First-principles data

We ran DFT-r2SCAN on Ba3NbF10 (Cmcm) and found that its electron DOS mass mde is 5.2 m_e, its effective density of states at the conduction band edge at 300 K is 3e+20 per cm³, its spacing of the two lowest conduction bands in the spin channel of the CBM is 0.00 eV, its energy of the opposite-spin conduction band minimum above the CBM is 0.30 eV, its mh* (DOS) is 20 m_e and its hole effective density of states (Nv) at 300 K is 2.2e+21 per cm³. We ran r2SCAN+rVV10 on NaGdTe4 (sodium gadolinium telluride) (P4/nbm) and found that its ΔHf is -1.02 eV atom⁻¹.